{"formula": "AuSn2", "sg": "Fm-3m", "case": "same cell size and shape as AuGa2", "xc": "PW91+SOC", "remark": "doubtful", "mean carrier speed at the Fermi energy [10⁵ m/s]": 8.721}
{"formula": "AgCuO2", "sg": "C2/m", "xc": "DFT-PBE", "mean carrier speed at the Fermi energy [10⁵ m/s]": 1.939}